{"compound": "Pb3Ti2SnO9", "space_group": "P4/mmm", "method": "DFT (PBEsol)", "computed direct band gap [eV]": 1.716}